When KTlCl₂ (potassium thallium chloride) in P-3m1 is calculated with LDA, the hole eff. mass (directional harmonic avg.) is 0.985 mₑ, the polycrystalline shear modulus in the Voigt-Reuss-Hill approximation is 8.71 GPa, the Hill-averaged Young's modulus is 23.51 GPa, the elastic modulus C11 is 30.32 GPa and the elastic modulus C12 is 21.91 GPa.
We ran r2SCAN on Sc5In3N8 in Pmm2 and found that its hole eff. mass (directional harmonic avg.) is 0.661 mₑ.
When Sc2In2AlN5 in R3m (-0.75% uniaxial strain along [0001]) is calculated with LAK (remark: doubtful: the k-points may have missed a band edge, or a crossing of bands), the hole eff. mass (directional harmonic avg.) is 0.614 mₑ.
When lithium calcium silicate in I-42m (at a pressure of 5 GPa) is calculated with PBE, the hole eff. mass (directional harmonic avg.) is 1.843 mₑ.
When ordered Sn₀.₅Ge₀.₅Si₂N₄ in Pm is calculated with PBE, the hole eff. mass (directional harmonic avg.) is 1.380 mₑ.
When GeHfO₄ in P2₁/m (-1.5% [100] uniaxial strain) is calculated with PBEsol (remark: doubtful), the hole eff. mass (directional harmonic avg.) is 5.115 mₑ.
We ran PBE on La₂ScAl₃O₉ (lanthanum scandium aluminum oxide) in Cmmm and found that its hole eff. mass (directional harmonic avg.) is 0.867 mₑ.
We ran PBEsol on Sc₂GeSiO₇ in Cm ((010) biaxial strain, ε = +1.6%) and found that its hole eff. mass (directional harmonic avg.) is 2.401 mₑ.
When Sc2Ge2Te5 in P-3m1 (-1% biaxial strain in the (0001) plane) is calculated with r2SCAN+rVV10, the hole eff. mass (directional harmonic avg.) is 0.643 mₑ, the elastic strain energy is 1.669 meV/atom and the mean in-plane normal stress in the tension-positive convention is -0.952 GPa.
We ran LDA on ordered Sc₀.₇₅Al₀.₂₅N in P-43m and found that its hole eff. mass (directional harmonic avg.) is 1.916 mₑ.
We ran PBEsol on YScTa2O8 in P2 (-0.8% biaxial strain in the (001) plane) (remark: doubtful) and found that its hole eff. mass (directional harmonic avg.) is 2.333 mₑ.
When Ga2B3N3P2 in Cm (at 5 GPa) is calculated with PBE, the hole eff. mass (directional harmonic avg.) is 0.372 mₑ.
When β-SnS in Cmcm (-2.4% uniaxial strain along [001]) is calculated with mBJ, the hole eff. mass (directional harmonic avg.) is 0.143 mₑ. In the lab, unstrained SnS (orthorhombic, Pnma) shows a hole mass of 0.95 m_e (density-of-states).
We ran LDA (VWN) on SnZn₅S₆ (tin zinc sulfide) in P3m1 and found that its hole eff. mass (directional harmonic avg.) is 0.530 mₑ.
When zinc-blende aluminum phosphide ((001) biaxial strain, ε = -0.8%) is calculated with PBE+D3(BJ), the hole eff. mass (directional harmonic avg.) is 0.378 mₑ, the elastic strain energy is 1.048 meV/atom and the mean in-plane normal stress in the tension-positive convention is -1.056 GPa.
When brookite (titanium dioxide) (-2% [001] uniaxial strain) is calculated with LDA, the hole eff. mass (directional harmonic avg.) is 1.486 mₑ. In experiments on unstrained TiO2 (anatase, I41/amd), the hole mass is 0.8 m_e.
We ran PBEsol on orthorhombic magnesium germanium nitride in Pna2₁ and found that its hole eff. mass (directional harmonic avg.) is 0.552 mₑ.
We ran AM05 on ordered Mg₀.₂Zn₀.₈O in I-4m2 and found that its hole eff. mass (directional harmonic avg.) is 0.640 mₑ.
When Ta3NbO10 in Pmm2 is calculated with PBE, the hole eff. mass (directional harmonic avg.) is 1.906 mₑ.
When B₂Te₅ in I4/m is calculated with PW91, the hole eff. mass (directional harmonic avg.) is 0.306 mₑ.
We ran PBEsol on CdZn₂Te₃ (cadmium zinc telluride) in P6₃mc and found that its hole eff. mass (directional harmonic avg.) is 0.207 mₑ.
We ran PBEsol+D3(BJ)+SOC on zinc indium sulfide in I-4 and found that its hole eff. mass (directional harmonic avg.) is 0.407 mₑ.
When chalcopyrite zinc germanium phosphide in I-42d (uniaxial ε_[001] = +1.5%, ε⊥ = 0) is calculated with WC, the hole eff. mass (directional harmonic avg.) is 0.179 mₑ, the elastic strain energy is 1.744 meV/atom and the applied uniaxial stress (σ > 0 for tension) is 1.924 GPa. Experiment gives unstrained ZnGeP2 (chalcopyrite, I-42d) a hole mass of 0.5 m_e.
We ran PBE+D3(BJ) on sinoite (disilicon dinitride oxide) ((010) biaxial strain, ε = +3%) and found that its hole eff. mass (directional harmonic avg.) is 2.116 mₑ, its elastic strain energy is 20.87 meV/atom and its mean in-plane normal stress in the tension-positive convention is 9.319 GPa.